r²SCAN+U+rVV10 run on Bi2FeO5 (Pnnm) finished: volume = 13.7 Å³/atom
r²SCAN run on MgAlON (Pca21) finished: volume = 11.1 Å³/atom